Calculated properties

gaseous CoBr3, name: cobalt tribromide
functional: ωB97X-D3(BJ)
Hirshfeld charge on the Co atom: 0.31 e
Hirshfeld charge on each Br atom: -0.10 e
Hirshfeld spin population on the Co atom: 2.84
Hirshfeld spin population on each Br atom: 0.39

amorphous oxide with a metal composition of In:Ga:Zn = 2:1:1, O atom (bonded to 1 In and 2 Ga at 1.86 to 2.19 Å) (the higher in coupling of 2 such), defect-free quenched configuration #6
functional: LAK on r²SCAN geometries
remark: such values missed their lab check; a learned potential made the glass
quadrupole coupling C_Q of ¹⁷O: 5.33 MHz

hydroxylated (101) face of α-cristobalite SiO₂ with 4.9 OH nm⁻² present as single silanols, band of the umbrella of CH3 bonded to Si (2 modes per cell) at the reacting site after the step O-H* + SiMe3Cl → O-SiMe2Cl* + CH4, 1.6 nm² supercell
functional: r²SCAN+rVV10
remark: such values missed their lab check in r2SCAN+rVV10; the product may have lower forms
harmonic wavenumber (intensity-weighted mean): 1279 cm-1
harmonic wavenumber with D in place of H: 1019 cm-1

Si3Ge (P-4m2) with Te on 12.5% of the Ge sites (1.5×10²¹ cm⁻³), ordered alloy, periodic array of neutral dopants, at the undoped r2SCAN lattice, no spin-orbit coupling
functional: r²SCAN
remark: not checked against measurements
energy of the conduction valley at 0.33 of the way from Γ to Z relative to the band edge (undoped host): 0.189 eV
change on doping in the energy of the conduction valley at 0.33 of the way from Γ to Z relative to the band edge: 0.216 eV

added Si atom in a-Ti₄₂C₁₇N₄₁, starting positions at the largest voids, after relaxation, mean over sites
functional: r²SCAN
remark: not checked against measurements; a learned potential made the glass
solution energy (against bulk Si): 0.40 eV

slab model of the monoclinic HfO₂ (010) surface (P21/c, free-standing, 6 cation layers), HF coverage of 1 per 26 Å² on each side
functional: r²SCAN+rVV10
remark: not checked against measurements
mean bond length in cation layer 1 (counted from the surface, mean of both faces): 2.101 Å
mean bond length in cation layer 2 (counted from the surface, mean of both faces): 2.123 Å
mean bond length in cation layer 3 (counted from the surface, mean of both faces): 2.125 Å

β-ZrF₄(100) surface, reaction Zr(acac)* + F* + Sn(acac)2(g) → Zr(acac)2* + SnF(acac)(g) at a top Zr atom (originally bonded to 6 F), surface unit cell of 1.54 nm²
functional: HSE06-D3(BJ)//r²SCAN+rVV10
remark: not checked against measurements; crowded by its periodic images
reaction energy of the ligand's uptake: -0.60 eV

bcc Mo, Hᵢ migration, path: the lowest for long-range travel
functional: RPBE
remark: the same calculation in PBEsol missed its lab check
lowest principal value of the saddle's elastic dipole less the ground state's orientation average (positive if it expands the crystal): -2.2 eV
middle principal value of the saddle's elastic dipole less the ground state's orientation average (positive if it expands the crystal): 0.0 eV
highest principal value of the saddle's elastic dipole less the ground state's orientation average (positive if it expands the crystal): 2.7 eV

amorphous In-Ga-O with In:Ga = 1:1, In atom (bonded to 5 O; 2.83 Å from the defect) at interstitial H (charge +1; as a hydroxyl; nearest metals In at 2.6 Å, In at 2.7 Å, Ga at 2.8 Å, In at 2.8 Å and Ga at 2.9 Å)
functional: r²SCAN
remark: such values missed their lab check, which had only other elements; a learned potential made the glass
quadrupole coupling C_Q of ¹¹⁵In: 288 MHz
field-gradient asymmetry η: 0.20

reaction Rh(cod)(Cp)* → Rh(Cp)* + cod* on Rh(111) precovered with 5.7 NH per nm², 1.57 nm² cell, cod: 1,5-cyclooctadiene
functional: harmonic transition-state theory on rev-vdW-DF2
remark: this method missed its lab check on clean surfaces' barriers; DFT didn't follow the whole path; may be too fast, as any rise to the separated fragments isn't counted
log10 of the forward rate constant in s⁻¹ (200 °C): -11.8
log10 of the forward rate constant in s⁻¹ (300 °C): -7.4
log10 of the forward rate constant in s⁻¹ (400 °C): -4.3
log10 of the reaction probability per collision from the gas (300 °C, if the layer doesn't block it): -16.6

amorphous In-Ga-Zn oxide (In:Ga:Zn = 1:1:2), Ga atom (with a share of the trapped electrons; neighbours O at 1.87, 1.90 and 1.93 Å; nearest metal Zn at 2.53 Å; 1.55 Å from the defect) at an O vacancy (charge 0; the missing O was bonded to 1 Ga and 2 Zn; nearest metals Ga at 1.5 Å, Zn at 1.6 Å, Zn at 1.7 Å, Zn at 3.2 Å and Ga at 3.3 Å)
functional: HSE06 ΔSCF on r²SCAN geometries
remark: not checked against measurements; a learned potential made the glass
core-level Ga 2p binding-energy shift (relative to its element's mean in the defect-free film): -0.45 eV

CH₃CH* → CH₂CH* + H* on the N-terminated ε-TaN(10-11) surface
functional: rev-vdW-DF2
remark: the barrier may be too low, as DFT didn't follow the whole path
C-H distance in the transition state (breaking bond): 1.81 Å
magnitude of the transition state's imaginary frequency (rigid slab): 316 cm-1
net Bader charge on the adsorbate in the transition state: -0.96 e
zero-point correction to the forward barrier: -0.10 eV

wurtzite AlN co-doped with Li (8.33% of cation sites) and Si (16.7% of cation sites), relaxed lattice parameters and positions (zero stress), one Al₃₆Si₈Li₄N₄₈ SQS, no configurational averaging
functional: HSE06
remark: the same calculation in r2SCAN+rVV10 missed its lab check
optical permittivity perpendicular to c: 4.15
optical permittivity along c: 4.30

β-Ga₂O₃ (space group C2/m), substitutional Ca on the Ga site, at the 4i position with 6 O nearest neighbours at 2.00 Å on average
functional: DD-RSH-CAM
remark: a lower state may be missing; the carriers may be the host's own; a charge may not be stable; a further charge may be stable; this method missed its lab check
highest stable charge: 1 e

zinc-blende InP (space group F-43m), substitutional Se on the P site, defect charge +1, carrier-phonon scattering not included
functional: HSE06 (partly with r²SCAN force constants) + T-matrix and Boltzmann transport
remark: the same calculation in r2SCAN missed its lab check on dopants that give free carriers; the defect's scattering is probably a little low
lattice thermal conductivity at 300 K (1e17 defects/cm³): 71.6 W/(m K)
lattice thermal conductivity at 300 K (1e18 defects/cm³): 70.4 W/(m K)
lattice thermal conductivity at 300 K (1e19 defects/cm³): 62.0 W/(m K)
lattice thermal conductivity at 300 K (1e20 defects/cm³): 38.1 W/(m K)
lattice thermal conductivity at 300 K (1e21 defects/cm³): 17.4 W/(m K)

tetragonal (P42/nmc) Hf0.5Zr0.5O2 with Gd on 6.25% of the cation sites and compensating vacancies on 1.56% of the O sites, stress-free, one quasi-random Hf15Zr15Gd2O63 cell
functional: GGA-PBEsol
remark: the same calculation in r2SCAN+rVV10 missed its lab check; the cell is held, and may deform if free
mean static permittivity (at fixed strain): 52.4
lowest principal static permittivity (at fixed strain): 23.4
middle principal static permittivity (at fixed strain): 47.2
highest principal static permittivity (at fixed strain): 86.5